DFT results

| Crystal | Space group | System | Theory | Result | measured |
|---|---|---|---|---|---|
| cubic PbZrO3 | Pm-3m | started as Pmmm | DFT-PBEsol | mass density 8.104 g/cm^3; average nearest-neighbor distance ⟨d_NN⟩ 2.242 angstrom; cell length a 4.140 angstrom; d_min(Pb–any atom) 2.928 angstrom | density = 7.9826 g/cm³ (cubic perovskite, 520 K, X-ray density from lattice constant), a = 4.16 Å (cubic perovskite, paraelectric, 523 K) |
| PbSi2N4 | Cc | - | GFN1-xTB (tight binding) | electron effective mass 0.48 m₀ | - |